Computed values

Crystal & Symmetry & Theory & Result \\
\hline
trigonal GaB₂N₂P & P3m1 & HSE06+D3(BJ) & atomic volume 10.4 Å3/atom \\
orthorhombic TiMo₅ & Cmmm & HSE06 & ΔE_f -0.11 eV per atom \\
orthorhombic BeCd₂HgSe₄ & Pmm2 & PBEsol & atomic volume 25.0 Å3/atom \\
monoclinic CuAg₂C₃N₃SeS₂ & Cm & PBEsol & aggregate compressional wave velocity V_P 3.867 km/s; polycrystalline transverse sound velocity 1.646 km/s; Debye temperature (elastic) 201.7 K \\